{"formula": "bare TiN(100)", "case": "C atom (in C8H10O2Ru; bonded to 3 H and C; 5.6 Å above the adsorbate-free surface's top heavy atom) of the adsorbed product of the step Ru(dmbd)(CO)3 → Ru(dmbd)(CO)2* + CO* (dmbd = 2,3-dimethylbutadiene), coverage 0.86 per nm²", "xc": "PBEsol ΔSCF on r2SCAN+rVV10 geometries", "remark": "not checked against measurements; the product may have lower forms; the hole is probably overscreened in this small cell; a charge-transfer final state, so the main line may lie higher", "core-level C 1s binding-energy shift (relative to C bonded to 3 H and C in gaseous Ru(dmbd)(CO)3, after adding the adsorbate-free surface's work function) [eV]": -2.50}